{"compound": "cubic BAs", "system": "Sr-on-B substitution (Sr_B)", "method": "r2SCAN with HSE06 band edges", "remark": "this method missed its lab check", "most positive stable charge state [e]": 1, "lower end of the stable charge-state range [e]": -1}
{"compound": "alpha-Al2O3", "space_group": "R-3c", "system": "F–Zr complex (F_O–Zr_Al), charge -1, spin 1/2, about C1 symmetry, nucleus: Al with 1 F at 1.73 Å and 5 O at 1.88 to 1.98 Å, 3.1 Å from the atom with the most spin", "method": "hybrid DFT (HSE06)", "remark": "the isotropic part lacks core polarization", "aluminum-27 A-tensor principal value closest to zero [MHz]": 10.4, "²⁷Al principal hyperfine constant Aii (middle in magnitude) [MHz]": 11.1, "aluminum-27 A-tensor principal value with the largest magnitude [MHz]": 19.9}
{"compound": "wurtzite Zn0.67Mg0.33O with Be on 4.17% of the cation sites", "system": "stress-free, one quasi-random Zn30Mg16Be2O48 cell", "method": "DFT (LDA)", "remark": "the same calculation in r2SCAN+rVV10 missed its lab check", "optical dielectric constant normal to the c-axis": 3.93, "ε∞ parallel to c": 4.01}
{"compound": "porous organosilica glass (SiCOH) with Me/Si = 2/3 (simulation cell: Si27C18O45H54)", "system": "reaction Si-CH3 + H2S → Si-SH + CH4 of one molecule with one Si-CH3 bond, lowest of all such bonds tested", "method": "r2SCAN on r2SCAN+rVV10 geometries", "remark": "barely checked against measurements; the glass is a bond-switching model; probably about 0.2 eV too low, to judge by coupled cluster on molecules", "transition-state energy relative to the gas-phase molecule and pristine glass [eV]": 2.30}